Calculated properties

Q: What does GGA-PBEsol give for Si5Sn [I-4m2]?
A: The modulus of rigidity (Hill average) is 50.71 GPa, the polycrystalline Young's modulus (Hill) is 126.0 GPa, the c11 is 156.2 GPa, the c12 is 33.35 GPa and the c13 is 55.54 GPa.